DFT results

HCl on a-SiO2 with 2.1 OSiMe3 and 2.1 OH per nm², coverage 0.69 per nm², intact / ωB97M-V//r2SCAN+rVV10 (remark: not checked against measurements; one small patch, and a learned potential made the glass; the surface is metastable, as it has a lower form) / ΔE_ads (negative means binding): -0.38 eV
SiMe4 adsorbed on bare Si(100), with buckled dimers (p(2×2)), coverage 0.85 per nm², intact / HSE06-D3//r2SCAN+rVV10 (remark: the same calculation in r2SCAN+rVV10 missed its lab check) / ΔE_ads (negative means binding): -0.66 eV
atomic H adsorbed on fluorinated α-Al2O3(0001), with 5.1 terminal F and 5.1 bridging F per nm², coverage 0.73 per nm² / rev-vdW-DF2//r2SCAN+rVV10 (remark: not checked against measurements) / ΔE_ads (negative means binding): -0.11 eV / adsorption energy referenced to half a gas-phase H2 molecule: 2.32 eV
adsorption system of NbCl5 on hydroxylated HfO2(-111) (monoclinic phase), 2.3 terminal and 2.3 bridging OH nm^-2, coverage 0.76 per nm², intact / rev-vdW-DF2//r2SCAN+rVV10 (remark: not checked against measurements; a bond of the surface opens) / ΔE_ads (negative means binding): -2.47 eV